Computed values

Formula & Symmetry & System & Theory & Result \\
\hline
CdHgSe2 & P3m1 & (11-20) surface, 6.5 Å film & PBEsol & ionization potential (IP) 5.7 eV \\
orthorhombic Co2NiSi6(100) surface & Immm, #71 & film thickness 7.6 Å & PBE & density of states within about 0.2 eV of the Fermi energy 0.548 states/eV per atom \\
trigonal ordered Ga0.5Al0.5Sb0.25P0.75 & P3m1, #156 & - & PBEsol & heat of formation -0.3 eV/atom \\
trigonal Li (lithium metal) & P-3m1, #164 & Sc at a substitutional site, 1 out of 72 & PBEsol & density of states within about 0.4 eV of the Fermi energy 0.503 states/eV per atom \\